DFT results

A (101) slab of ordered Al<sub>0.5</sub>In<sub>0.5</sub> (P4/mmm) (10.3-Å-thick slab) was studied in LDA, where its average DOS within approximately ±0.2 eV of the Fermi level equals 0.477 states/eV per atom. Within LDA, a (0001) slab of caesium (P6<sub>3</sub>/mmc) (8.8-Å-thick slab) is found to have an average DOS within approximately ±0.2 eV of the Fermi level of 1.018 states/eV per atom.